Computed values

When Zn2GaO2N (P63mc) (temperature: 300, grain: 20) is calculated with DFT (r2SCAN), the lattice thermal conductivity along the most conductive direction at 300 K (BTE, r2SCAN) is 52.84 W/m-K, the κ<sub>L</sub> (avg., isotopically pure, 300 K, r2SCAN-BTE) is 51.50 W/m-K, the 4-phonon to total scattering rate ratio for heat-carrying modes (phonon BTE, r2SCAN, 300 K) is 8.1 %, the r2SCAN BTE mean free path Λ<sub>50</sub> at 50% thermal conductivity accumulation at 300 K is 196.4 nm, the BTE-calculated LTC along the a axis at 300 K using r2SCAN is 52.84 W/m-K and the lattice contribution to the thermal conductivity along b at 300 K (Boltzmann transport, r2SCAN meta-GGA) is 52.84 W/m-K.